{"formula": "monoclinic Ba2CaSrTe4", "sg": "P2/m", "case": "arsenic replacing tellurium (AsTe) (next to 3 Ba, 2 Ca and 1 Sr), doped with 6.25% arsenic", "xc": "HSE06", "a-axis length [Å]": 8.333, "b [Å]": 4.800, "lattice parameter c [Å]": 8.251, "avg. dopant–NN distance (6 neighbors) [Å]": 3.333, "lattice volume change on a per-atom basis [%]": -0.723}
{"formula": "rhombohedral Sb10Se3", "sg": "R-3m", "case": "neutral antimony vacancy (VSb) (site 3 of 5), supercell of 52 atoms", "xc": "rVV10", "density of states within about 0.4 eV of the Fermi energy [states/eV per atom]": 0.256}
{"formula": "(0 1 0) orthorhombic Al5MnRh6 surface", "sg": "Cmmm", "case": "d_slab = 6.3 Å", "xc": "PBEsol", "density of states within about 0.2 eV of the Fermi energy [states/eV per atom]": 0.624, "largest local magnetic moment (spin contribution) [μ_B]": 3.279}
{"formula": "trigonal Al2Ba3O9Sn", "sg": "P-3m1", "xc": "LAK", "calculated Eg [eV]": 0.0}
{"formula": "K2ScTlI6", "sg": "R3", "case": "neutral I vacancy (site 2 of 2), 30-atom cell", "xc": "DD-PBE0", "calculated largest energy gap near the Fermi level [eV]": 2.950, "calculated ε(lowest unoccupied) − ε(highest occupied) [eV]": 0.374, "total magnetization of the cell [μ_B]": 1, "largest local magnetic moment (spin contribution) [μ_B]": 0.625}
{"formula": "trigonal NbS8Ta2W", "sg": "P3m1", "case": "neutral tungsten vacancy (VW), supercell of 48 atoms", "xc": "rVV10", "density of states within about 0.4 eV of the Fermi energy [states/eV per atom]": 0.671}
{"formula": "(1 1 0) monoclinic Ba2Ir3O8 surface", "sg": "C2/m", "case": "d_slab = 11.1 Å", "xc": "r2SCAN", "γ_surf [J m-2]": 0.8}
{"formula": "(10-10) trigonal Al2Ga3InN6 surface", "sg": "P31m", "case": "d_slab = 9.6 Å", "xc": "r2SCAN", "electron affinity (EA) [eV]": 3.9}
{"formula": "(0 1 0) monoclinic Co3Cu3Ta2 surface", "sg": "Cm", "case": "d_slab = 9.0 Å", "xc": "HISS", "calculated Eg [eV]": 0.0}
{"formula": "trigonal CsK2O8P2Sc", "sg": "P-3m1", "case": "calcium replacing potassium (CaK), on 1 of 4 sublattice sites", "xc": "PBEsol", "ΔE_sub [eV]": 1.1}
{"formula": "tetragonal GeSi3Sr2Zn4", "sg": "P-4m2", "case": "indium replacing silicon (InSi) (4-fold site), on 1 of 12 sublattice sites", "xc": "r2SCAN", "remark": "doubtful", "density of states within about 0.4 eV of the Fermi energy [states/eV per atom]": 0.180}
{"formula": "BaTa6O16", "sg": "Amm2", "case": "P substituting for O (site 10 of 10), 3.12% P", "xc": "HSE06", "a-axis length [Å]": 3.851, "b [Å]": 10.25, "lattice parameter c [Å]": 15.67, "avg. dopant–NN distance (3 neighbors) [Å]": 2.535, "lattice volume change on a per-atom basis [%]": 2.880}